DFT results

Q: What does r2SCAN meta-GGA give for manganese on the indium sublattice at the In core of an undissociated 60° perfect dislocation in InP in #216 (Burgers vector 1/2⟨110⟩, line along ⟨110⟩, glide plane (111), core structure: glide set, with a 5/7 ring and a single period, one defect per 16.7 Å of line)?
A: The nearest-neighbour distance of Mn in the bulk, charge state -1 is 2.46 Å, the Löwdin atomic charge on Mn in the bulk (q = -1) is 1.09 e and the Hirshfeld-projected atomic moment of manganese in the bulk for defect charge -1 is 4.35 Bohr magnetons.